Crystal; Symmetry; Method; Structural energy difference ΔE relative to the fcc phase [meV/atom]
Xe; P63/mmc; r²SCAN+D3(BJ); -0.01